DFT results

Ir3RhAl6 (space group P3m1), neutral Rh-on-Al antisite (site 5 of 6), 30-atom cell / LDA / average DOS within approximately ±0.4 eV of the Fermi level: 0.488 states/eV per atom
InGa3AsSb3 (space group Cm, monoclinic), Vac_{Ga} (q = 0) defect (next to 3 As, 1 Ga, 1 In and 1 Sb), 32-atom simulation cell / HSE06 / average DOS within approximately ±0.4 eV of the Fermi level: 0.328 states/eV per atom
Nb7Mo5 (space group Cmmm, orthorhombic), N_{i} (q = 0) defect, 24-atom simulation cell / r2SCAN-L / average DOS within approximately ±0.4 eV of the Fermi level: 0.687 states/eV per atom
Ir2Rh3NiPt (space group P-1, triclinic) / r2SCAN / average DOS within approximately ±0.4 eV of the Fermi level: 1.304 states/eV per atom / alloy formation enthalpy from the C2/m parent compounds Ir2Rh3Pt2 and Ir2Rh3Ni2: -0.955 meV per atom
Au3Cu8 (space group C2/m, monoclinic) / HSE06 / average DOS within approximately ±0.4 eV of the Fermi level: 0.233 states/eV per atom
Hf4Zr3N7 (space group C2/m, monoclinic), Vac_{N} (q = 0) defect (site 4 of 4), 42-atom simulation cell / PBEsol / average DOS within approximately ±0.4 eV of the Fermi level: 0.332 states/eV per atom
CuSbF6 (space group Fm-3m), neutral Cu-on-Sb antisite, 32-atom cell / PBEsol / average DOS within approximately ±0.4 eV of the Fermi level: 0.332 states/eV per atom / electron spin polarization in an energy window around EF: -31.93 % / cell spin magnetic moment: 1.092 Bohr magnetons / maximum atom-resolved spin moment: 0.498 Bohr magnetons
BaGe2 (barium digermanide) (space group Cmmm, orthorhombic) / LDA / average DOS within approximately ±0.4 eV of the Fermi level: 0.496 states/eV per atom
TiFe2Al (space group P4/mmm, tetragonal), O_{i} (q = 0) defect, 32-atom simulation cell / SOGGA11 / average DOS within approximately ±0.4 eV of the Fermi level: 0.911 states/eV per atom / electron spin polarization in an energy window around EF: -0.99 % / cell spin magnetic moment: 0.140 Bohr magnetons / maximum atom-resolved spin moment: 0.016 Bohr magnetons
Zr2Pt4S6AsSe5 (space group Cm), far pair / rev-vdW-DF2 / average DOS within approximately ±0.4 eV of the Fermi level: 0.213 states/eV per atom
La2ScPt4Al3 (space group C222, orthorhombic), Hg_{Al} defect (4-fold site), 1 in every 9 substituted / BEEF-vdW / average DOS within approximately ±0.4 eV of the Fermi level: 0.753 states/eV per atom
PtNiCuAl3 (space group P3m1, trigonal), Cu_{Pt} (q = 0) defect, 36-atom simulation cell / HISS / average DOS within approximately ±0.4 eV of the Fermi level: 0.196 states/eV per atom